When the gas-phase reaction TiH3Cl + H2 → TiH4 + HCl is calculated with ωB97X-D3(BJ), the Ti-Cl distance (reacting bond in the first reactant) is 2.17 Å, the Ti-Cl Mayer bond order (reacting bond in the first reactant) is 1.12, the Hirshfeld charge on the Ti in the first reactant is 0.52 e, the H-H distance (reacting bond in the second reactant) is 0.76 Å and the H-H Mayer bond order (reacting bond in the second reactant) is 1.00.